## WNiPt (space group C2/c, #15), (010) facet, spin polarization neglected
DFT-r2SCAN results
surface energy: 2.67 J/m2

## CaLu$_2$ZrTe$_6$ (space group C2/m, #12)
G0W0 with spin-orbit coupling results
calculated band gap: 1.17 eV

## ordered inverse spinel magnesium indium oxide (space group P4$_1$22, #91)
DFT-r2SCAN results
energy of formation: -2.15 eV/atom

## Ag$_{11}$Hg$_6$Ge$_6$SbS$_{24}$ (space group P1, #1)
r2SCANh results
calculated least direct gap: 1.36 eV
density: 5.50 g/cm³

## MgGeP2 (space group I-42d), interstitial H
the study of a defect (r2SCAN, against HSE06's band edges) results
defect's formation energy in mid-gap, under the growth that favours it: 1.50 eV

## RbZn3GaS5 (space group P2221), P on S's site
the study of a defect (r2SCAN, against HSE06's band edges, with one trapped carrier's self-interaction removed) results
peak energy of the acceptor's emission: 1.42 eV
defect's formation energy in mid-gap, under the growth that favours it: 0.32 eV

## K2Pb2O3 (space group I213), neutral Pb vacancy
DFT-r2SCAN results
change of the net moment by a vacancy: 0.34 μB

## Lu$_2$TiO$_5$ (space group Cmcm, #63)
r2SCAN (on a learned potential's structures, which DFT didn't relax again where its forces were small, with any size correction from that potential's own relaxations) results
remark: here with no correction for the supercell's size
migration barrier for interstitial H along the easiest path: 0.55 eV

## TaMoC$_2$ (space group P4/mmm, #123)
DFT-r2SCAN results
density: 11.62 g/cm³
cohesive energy: 7.46 eV/atom
states at Fermi level: 0.444 per eV per atom

## ZrSb$_2$O$_7$ (space group C2/c, #15)
DFT-r2SCAN results
density: 6.23 g/cm³
energy above competing phases: 32 meV/atom
cohesive energy: 5.15 eV/atom

## AuSi$_7$(P$_2$O$_7$)$_8$ (space group P$\bar{1}$, #2)
DFT-r2SCAN results
density: 3.18 g/cm³
energy above competing phases: 28 meV/atom

## CaMg$_3$O$_4$ (space group P6$_3$/mmc, #194)
DFT-HSE06 results
calculated least direct gap: 5.84 eV

## BaSrO$_2$ (space group R$\bar{3}$m, #166)
G0W0 from r2SCAN results
calculated band gap by G0W0: 4.63 eV

## Cr$_7$Nb$_5$O$_{24}$ (space group Cmm2, #35), (010) facet
DFT-r2SCAN results
work function: 6.14 eV

## SrIr$_2$B$_2$ (space group Fddd, #70), neutral Sr vacancy ($\mathrm{V_{Sr}}$), in the strontium-rich limit
DFT-r2SCAN results
defect formation energy: 3.38 eV

## BiTeOF7 (space group Cc)
DFT-HSE06 results
calculated least direct gap: 5.38 eV
calculated band gap with spin-orbit coupling: 5.02 eV
density: 4.58 g/cm³
energy above competing phases: 29 meV/atom